PdK2Te2 in Cmc21, No. 36; DFT (PBEsol); formation energy -0.77 eV/atom
Ti7Ge4 in R-3m; MACE-MPA-0 (machine-learned potential); formation energy -0.54 eV/atom
CoCuBi in F-43m; RPA@PBEsol (remark: doubtful: it includes the strain energy of another functional's geometry); formation energy 0.55 eV/atom
Zn5Au in P-62m, No. 189; RPA@r²SCAN; formation energy -0.14 eV/atom
CuAg4Co3 in P2/m, No. 10; r2SCAN meta-GGA (remark: doubtful: it includes the strain energy of another functional's geometry); formation energy 0.38 eV/atom
MoPd3Rh5 in Imm2; r²SCAN+rVV10 (remark: doubtful: it includes the strain energy of another functional's geometry); formation energy -0.07 eV/atom
W2MoTa in Fm-3m, No. 225; DFT (PBEsol); formation energy -0.08 eV/atom
Al4GaSb2As3 in I-4m2, No. 119; r2SCAN meta-GGA; formation energy -0.44 eV/atom
La4NiO8 in Cmmm; DFT (PBEsol); formation energy -2.84 eV/atom
Mo4W4Nb3Ta3 in Amm2, No. 38, Amm2 site ordering, fraction of unlike pairs = 50%; HSE06 hybrid DFT (remark: doubtful: it includes the strain energy of another functional's geometry); formation energy -0.06 eV/atom
Sn2Mn2Lu in I4/mmm, No. 139; vdW-DF2 (remark: not the ground state; doubtful: it includes the strain energy of another functional's geometry); formation energy 0.15 eV/atom
Re3S2Se2Te2 in P3m1, No. 156; r²SCAN+D3(BJ); formation energy -0.08 eV/atom
Pt3TeSSe4 in P3m1, No. 156; HSE06+D3(BJ) (remark: doubtful: it includes the strain energy of another functional's geometry); formation energy -0.43 eV/atom
Pt2SnWS8 in C2/m, No. 12; r2SCAN meta-GGA; formation energy -0.42 eV/atom
AlIn2YAs4 in I4/mmm, No. 139; SCAN+rVV10 (remark: doubtful: it includes the strain energy of another functional's geometry); formation energy -0.46 eV/atom
Co2PtAl5 in I4/mmm, No. 139; HSE06 hybrid DFT; formation energy -0.49 eV/atom